Simulation summary

1. orthorhombic ZrCoGe (zirconium cobalt germanide) (space group Pnma), +1% biaxial strain in the (001) plane: HSE06 density of states within about 0.4 eV of the Fermi level 0.459 states/eV per atom, energy relative to the unstrained cell 2.621 meV/atom, mean in-plane stress, positive in tension 2.801 GPa
2. trigonal Mn-Ta-Nb compound MnTaNb (space group P3m1), on the lattice of TiTaNb: PBEsol elastic Debye temperature 269.0 K
3. tetragonal SRO327 (space group I4/mmm), -2% biaxial strain in the (110) plane: HSE06 net moment 0.33 μB per atom
4. monoclinic Ca-In-Cu compound Ca2In3Cu2 (space group C2/m): r²SCAN energy of formation -0.33 eV per atom
5. tetragonal CaInAlSe4 (calcium indium aluminum selenide) (space group I-4), -1% biaxial strain in the (100) plane: B3PW91 theoretical band gap 3.64 eV
6. orthorhombic FeBi2O6 (iron bismuth oxide) (space group Pnnm), at 10 GPa: r²SCAN lattice constant a 5.367 Å, lattice constant b 4.968 Å, lattice constant c 8.578 Å, density 8.272 g/cm³, mean distance to the nearest neighbour 1.917 Å, shortest distance from Bi to its first shell of neighbours 2.129 Å
7. cubic Ta-Ru compound TaRu3 (space group Pm-3m), on the lattice of VRu3: HISS density of states within about 0.2 eV of the Fermi level 0.751 states/eV per atom, mean Fermi velocity 6.876 10⁵ m/s, shear modulus (Hill average) 172.6 GPa, Young's modulus (Hill average) 461.3 GPa, elastic constant C11 580.0 GPa, elastic constant C12 415.1 GPa
8. orthorhombic Pt-Ni compound Pt2Ni3 (space group Immm): PBEsol+DMFT largest lasting moment of a d shell in the paramagnet 0.325 μB, largest instantaneous moment of a d shell 1.063 μB, mass enhancement of the quasiparticles 1.780